Simulation summary

Formula & Symmetry & System & Functional & Remark & Result \\
\hline
h-BN & P63/mmc & B on N's site next to N on B's site, at the measured lattice, charge -1, spin 1/2, about C1 symmetry, nucleus: N with 2 B at 1.38 to 1.45 Å and 1 N at 1.42 Å, part of the defect, 2.61 Å from the atom with the most spin & r2SCAN on HSE06 geometries & this charge is never the stable one & e²Qq/h (¹⁴N) 5.53 MHz; local spin population from Voronoi analysis 0.038 electrons \\
AlN & - & $\mathrm{Hf_{Al}}$-$\mathrm{Ge_{Al}}$ pair, charge +1, spin 1/2, about C1 symmetry, nucleus: N with 2 Al at 1.87 to 1.88 Å, 1 Ge at 1.94 Å and 1 Hf at 2.05 Å, 1.94 Å from the atom with the most spin & PBEsol on HSE06 geometries & this charge is never the stable one; the sign means little, as η is near 1 & e²Qq/h (¹⁴N) 1.71 MHz \\